Simulation summary

According to HSE06 on r2SCAN+rVV10 geometries, a zb-Al$_{0.75}$Sc$_{0.25}$N supercell whose cation sublattice is 2.08% hafnium and whose anion sublattice is 2.08% carbon (zero external stress, random alloy modelled by one Al$_{35}$Sc$_{12}$HfCN$_{47}$ SQS) (remark: not checked against measurements) has a highest filled level relative to the wurtzite phase's (aligned at the anions) of 0.01 eV and a lowest empty level relative to the wurtzite phase's (aligned at the anions) of -0.64 eV. According to DFT (r2SCAN), crystalline silicon (Fd-3m) with 7.7×10²⁰ cm⁻³ of vanadium impurities occupying 1.56% of the lattice sites (regularly spaced neutral dopants, constrained to the pristine r2SCAN cell, no SO coupling) (remark: not checked against measurements; its carriers are neither clearly free nor bound; the valence band edge is ill-defined) has a mean energy of the minority-spin V d level in the valence band (above the valence band edge) of -0.27 eV, a bottom of the minority-spin V d level in the valence band (above the valence band edge) of -0.65 eV, a top of the minority-spin V d level in the valence band (above the valence band edge) of -0.130 eV, a filling of the minority-spin V d level in the valence band of 85 % and a share on V of the minority-spin V d level in the valence band of 28 %. According to transition-state theory on HSE06-D3(BJ)//r2SCAN+rVV10, the reaction N-H* + N-Ta(NH2)4* → (N)2Ta(NH2)3* + NH3 (condensation; following N-H* + TaCl5 → N-TaCl4* + HCl and then N-TaCl4* + NH3 → N-TaCl3(NH2)* + HCl and then N-TaCl3(NH2)* + NH3 → N-TaCl2(NH2)2* + HCl and then N-TaCl2(NH2)2* + NH3 → N-TaCl(NH2)3* + HCl and then N-TaCl(NH2)3* + NH3 → N-Ta(NH2)4* + HCl; the grafted Ta is bonded to one NH of the surface) on NH$_2$/NH-terminated β-Si$_3$N$_4$(0001) (6.0 and 6.0 nm⁻², respectively) (1.50 nm² supercell) (remark: not checked against measurements; may be largely strain) has a log10 of the rate constant of crossing the barrier in s⁻¹ (100 °C) of -4.3, a log10 of the rate constant of crossing the barrier in s⁻¹ (200 °C) of -1.1, a log10 of the rate constant of crossing the barrier in s⁻¹ (300 °C) of 1.0 and a log10 of the rate constant of crossing the barrier in s⁻¹ (400 °C) of 2.4. At the rev-vdW-DF2 level, the reaction CH$_2$CCH* + O* → CHCCH* + OH* on the Rh(100) surface shows a C-H distance in the transition state (breaking bond) of 1.47 Å, a H-O distance in the transition state (forming bond) of 1.14 Å, a magnitude of the transition state's imaginary frequency (rigid slab) of 1015 cm-1, a net Bader charge on the adsorbate in the transition state of -0.92 e and a zero-point correction to the forward barrier of -0.14 eV. According to PW6B95-D3(BJ)//ωB97X-D3(BJ), the gas-phase protolysis B(CH3)3 + N2H4 → B(CH3)2(NHNH2) + CH4 (remark: the same calculation in ωB97M-V missed its lab check on activation energies) has an activation enthalpy at 298 K (from separated reactants, singlet path) of 82.5 kJ/mol. According to RPBE, trimolybdenum silicide (space group Pm-3n) (Cr$_3$Si structure, sheared on the (001) plane in the [110] direction, all other stresses zero) (remark: not checked against measurements) has an engineering shear strain at the peak stress of 28 %. According to RPBE on rescaled PBEsol geometries, an unsupported (111) film with a thickness of 0.68 nm, made of platinum (space group Fm-3m) (slab of 3 atomic layers, ordered F adlayer (7.5 atoms/nm²) on the top surface, 300 K, transport along [10-1]) (remark: not checked against measurements) has a ballistic conductance per width (Fermi level shifted by -0.2 eV) of 13.0 G₀/nm, a ballistic conductance per width (Fermi level shifted by -0.1 eV) of 13.2 G₀/nm, a ballistic conductance per width (Fermi level shifted by +0.1 eV) of 12.0 G₀/nm and a ballistic conductance per width (Fermi level shifted by +0.2 eV) of 11.1 G₀/nm. According to hybrid DFT (HSE06), a substitutional antimony impurity at the lanthanum site in C-type lanthanum oxide (site 8a, first coordination shell 6 × O, average site–O distance 2.45 Å) has a distance from the Sb atom to its nearest neighbour, O (charge +2) of 2.05 Å, a displacement of the Sb atom from the lattice site (charge +2) of 0.00 Å, a distance from the Sb atom to its nearest neighbour, O (charge 0) of 2.02 Å, a displacement of the Sb atom from the lattice site (charge 0) of 0.38 Å, a distance from the Sb atom to its nearest neighbour, O (charge -2) of 2.28 Å and a displacement of the Sb atom from the lattice site (charge -2) of 0.93 Å. According to optB88-vdW//rev-vdW-DF2, the reaction H2* → 2 H* on Al-terminated Al3Ta(110) precovered with 3.6 N(CH3)2 per nm² (surface cell area 1.4 nm²) (remark: the same calculation in rev-vdW-DF2 missed its lab check on clean surfaces' barriers; the saddle is mainly another motion than the bond's breaking; it binds differently on the clean surface) has an energy of the transition state less that on the clean surface, both relative to the gas of -0.13 eV. According to ωB97M-V without VV10//ωB97X-D3(BJ), gaseous PtMe3(NH2) (name: amidotrimethylplatinum) (remark: not checked against measurements) has a mean static electronic polarizability of 14.0 Å³. At the ωB97M-V/SMD//B3LYP-D4 with no outer waters level, [Zr(C$_7$H$_5$O$_3$)(OH)$_3$(H$_2$O)$_2$] dissolved in water (distorted octahedral, singlet, ligand bound by 1 carboxyl O, protonated at phenolic O; ligand, in any protonation state: salicylate) shows an intrinsic atomic orbital charge on Zr of 1.72 e, an intrinsic atomic orbital charge on the salicylate ligand of -0.62 e, a mean intrinsic atomic orbital charge per hydroxide ligand of -0.45 e, a mean intrinsic atomic orbital charge per water ligand of 0.13 e and an intrinsic atomic orbital charge on the most positive H of 0.433 e. At the RPBE//rev-vdW-DF2 level, AlCp adsorbed on Al/Cu-terminated θ-CuAl2(101) (remark: the same calculation in rev-vdW-DF2 missed its lab check on binding energies) shows a harmonic free energy of adsorption at 10 Pa (200 °C) of 0.07 eV, a harmonic free energy of adsorption at 10 Pa (300 °C) of 0.31 eV and a harmonic free energy of adsorption at 10 Pa (400 °C) of 0.54 eV. According to PBEsol ΔSCF on r2SCAN+rVV10 geometries, an Al atom (bonded to 3 C, and to O of the surface) of intact adsorbed AlMe3 on hydroxylated anatase TiO2(001), with 4.7 terminal OH per nm² (coverage 0.78 per nm²) (remark: not checked against measurements; the real surface's full reconstruction is left out; at best metastable, as a reacted form is lower) has a core-level Al 2p3/2 binding-energy shift (relative to Al bonded to 3 C in gaseous AlMe3) of -2.01 eV. According to rev-vdW-DF2, the surface reaction WF$_6$* + Si* ⟶ WF$_5$* + SiF* over Si-terminated tetragonal WSi$_2$(112) with 14.5 nm⁻² of preadsorbed Si (surface cell area 1.24 nm²) (remark: the surface itself rearranges; the layer rearranges into a lower form than its reference; the search may have missed a lower arrangement of the layer; DFT didn't follow the whole path) has a W-F distance in the transition state (breaking bond) of 2.02 Å, a F-Si distance in the transition state (forming bond) of 2.19 Å, a magnitude of the transition state's imaginary frequency (rigid slab) of 109 cm-1, a net Bader charge on the adsorbate in the transition state of -0.46 e and a zero-point correction to the forward barrier of 0.00 eV. At the transition-state theory on RPBE//r2SCAN+rVV10 level, the reaction Cl* + H* → HCl(g) (recombinative desorption) at an adatom and the nearest rest atom (Ge-Cl and Sn-H) on otherwise clean Ge(111)-2×2 with adatoms (1.66 nm² surface cell) (remark: r2SCAN+rVV10 missed its lab check on barriers) shows a log10 of the rate constant of crossing the barrier in s⁻¹ (300 °C) of 5.2, a log10 of the rate constant of crossing the barrier in s⁻¹ (400 °C) of 6.4 and a log10 of the rate constant of crossing the barrier in s⁻¹ (500 °C) of 7.3. At the ωB97M-V/SMD//B3LYP-D4 level, the first transition state in the aqueous cleavage of the Si-N bond of Si(NHSiH3)2(NH2)-NHSiH3 (a cluster model of silicon nitride) by F⁻ with NH4⁺ (3 further explicit waters, etchant at 1 mol/L, its parts already together, associative path; at this point: Si-F forms) shows a Si-N Wiberg bond order (bond to the leaving group) of 0.81, an intrinsic atomic orbital charge on the central Si of 1.74 e, an intrinsic atomic orbital charge on the leaving N of -1.17 e and a Si-F Wiberg bond order (forming bond) of 0.19.